TASK run on near-interface V_C at SiO2/4H-SiC(11-20), 0.8 Å into 4H-SiC from interface 2, site bonded to 1 O + 3 Si (remark: one site in one model; one charge is only metastable; the defect moves or rebonds away from this site; includes a wider rearrangement of the stack; the same calculation in HSE06 missed its lab check) finished: ε(0/-2) − E_VBM, 4H-SiC = 3.52 eV